Computed values

Within QSGW, 1T-HfS2 (space group P-3m1) (+1.5% biaxial strain in the (0001) plane, other dimensions held) is found to have a calculated minimum direct energy gap of 3.256 eV.
LiAlI₄ (lithium aluminum iodide) (space group I4̄) (-0.5% biaxial strain in the (100) plane) was studied in r²SCAN, where its calculated minimum direct energy gap equals 4.295 eV.